Calculated properties

When Zr6CrI12 (R-3) is calculated with r²SCAN+rVV10, the average Cr Bader charge is -1.68 e, the average Zr Bader charge is 1.48 e and the average I Bader charge is -0.60 e. We ran r2SCAN on Fe8TaSc3 (P3m1) and found that its average Sc Bader charge is 1.44 e, its average Ta Bader charge is 0.62 e and its average Fe Bader charge is -0.62 e. We ran r2SCAN on Zn3PtHf4 (Pmm2) and found that its average Hf Bader charge is 1.35 e, its average Pt Bader charge is -2.08 e and its average Zn Bader charge is -1.11 e. We ran r2SCAN on LaPd4Ga2Al (R-3m) and found that its average La Bader charge is 1.58 e, its average Pd Bader charge is -1.06 e, its average Ga Bader charge is 0.37 e and its average Al Bader charge is 1.91 e. We ran r²SCAN+rVV10 on BeTl2Br4 (P21/m) and found that its average Tl Bader charge is 0.72 e, its average Be Bader charge is 1.68 e and its average Br Bader charge is -0.78 e. When VNb3 (Cmcm) is calculated with r2SCAN, the average Nb Bader charge is -0.05 e and the average V Bader charge is 0.16 e. When USc3Li3Se8 (R-3m) is calculated with r2SCAN, the average Li Bader charge is 0.91 e, the average Sc Bader charge is 1.81 e, the average U Bader charge is 1.96 e and the average Se Bader charge is -1.26 e. When Ga4Ir2Ca3 (C2/m) is calculated with r2SCAN, the average Ca Bader charge is 1.38 e, the average Ir Bader charge is -1.77 e and the average Ga Bader charge is -0.15 e. We ran r²SCAN+rVV10 on wurtzite copper(I) iodide (P63mc) and found that its average Cu Bader charge is 0.37 e and its average I Bader charge is -0.37 e. We ran r2SCAN on Na2IrTeO6 (R3) and found that its average Na Bader charge is 0.89 e, its average Ir Bader charge is 1.80 e, its average Te Bader charge is 3.26 e and its average O Bader charge is -1.14 e. We ran r2SCAN on GaZn2PdCa (Imm2) and found that its average Ca Bader charge is 1.43 e, its average Pd Bader charge is -0.85 e, its average Zn Bader charge is -0.17 e and its average Ga Bader charge is -0.23 e. When AlZn3La (Cmme) is calculated with r2SCAN, the average La Bader charge is 1.47 e, the average Zn Bader charge is -0.67 e and the average Al Bader charge is 0.54 e.